At the r²SCAN+U level, NaAlCr4O8 (space group F-43m) shows a net moment of 0.00 μB per atom.
At the r²SCAN+rVV10 level, In4As3Te (space group I-42m) shows a net moment of 0.00 μB per atom.
According to DFT (r2SCAN), Ag3Zn5Al3 (space group P3m1) has a net moment of 0.00 μB per atom.
At the DFT (r2SCAN) level, ZnGa4S7 (space group C2) shows a net moment of 0.00 μB per atom.
According to HSE06+D3, RuCO3 (space group R-3c) has a net moment of 0.00 μB per atom.
At the r²SCAN+rVV10 level, CsInBr4 (space group Pnma) shows a net moment of 0.00 μB per atom.
At the rev-vdW-DF2 level, Rb6PtGe2O2S6 (space group P21/c) shows a net moment of 0.00 μB per atom.
At the DFT (r2SCAN) level, Cu9Be4AuSi4B2S20 (space group I-4) shows a net moment of 0.00 μB per atom.
At the DFT (r2SCAN) level, K4Pr2TeSe2S4 (space group P2) (remark: 4f moments left out) shows a net moment of 0.00 μB per atom.
At the hybrid DFT (HSE06) level, HgCd3As2I3 (space group Pbca) shows a net moment of 0.00 μB per atom.
At the hybrid DFT (HSE06) level, YWN3 (space group C2/c) shows a net moment of 0.00 μB per atom.
According to r²SCAN+U, Ca2AgNi2(AsO4)3 (space group C2/c) has a net moment of 0.00 μB per atom.
According to DFT (r2SCAN), Te8S (space group C2) has a net moment of 0.00 μB per atom.
At the DFT (r2SCAN) level, ordered CdTe0.8S0.2 (space group R3m) shows a net moment of 0.00 μB per atom.
According to r²SCAN+rVV10, In4As3Se (space group I-42m) has a net moment of 0.00 μB per atom.
According to r²SCAN+rVV10, Au3BS3 (space group P-3m1) has a net moment of 0.00 μB per atom.